First-principles data

At the HSE06 with spin–orbit coupling level, electrons in CaS3O10 in P21/c shows a peak relaxation-time-normalized power factor at room temperature of 3.3 ×10¹⁰ W/(m K² s), a peak relaxation-time-normalized power factor at 600 K of 5.7 ×10¹⁰ W/(m K² s) and a peak relaxation-time-normalized power factor at 900 K of 5.9 ×10¹⁰ W/(m K² s).

At the r2SCAN meta-GGA level, the palladium boride Pd$_2$B in Pnnm (at T = 300 K) shows a 50% thermal conductivity accumulation frequency of 71 1/cm and a 90% thermal conductivity accumulation frequency of 151 1/cm.

According to r2SCAN meta-GGA, SrPO$_3$F (strontium monofluorophosphate) in P2$_1$/c has an electron Fröhlich coupling constant of 3.31, an electron polaron binding energy of 160 meV, a polaron-renormalized electron effective mass of 1.0 m0, a valence-band Fröhlich constant of 14.1 and an average LO phonon energy of 46 meV.

At the r2SCAN with spin–orbit coupling level, conduction electrons in La$_2$GeI$_2$ in P$\bar{3}$m1 (remark: The undoped crystal's own electrons and holes change the coefficient by 10 μV/K or more up to 10¹⁹ per cm³ at 600 K and up to 10²⁰ at 900 K, and the second set's often at heavier doping and lower temperature too. Those values hang on the gap, and on giving electrons and holes the same relaxation time. r2SCAN usually makes a gap too narrow. HSE06 gives these bands a gap of 0.55 eV) shows a 300 K Seebeck coefficient when doped to 1e+18 carriers per cubic centimeter of -521 μV/K, a 300 K Seebeck coefficient when doped to 1e+19 carriers per cubic centimeter of -325 μV/K, a 300 K Seebeck coefficient when doped to 1e+20 carriers per cubic centimeter of -149 μV/K and a 300 K Seebeck coefficient when doped to 1e+21 carriers per cubic centimeter of -36 μV/K.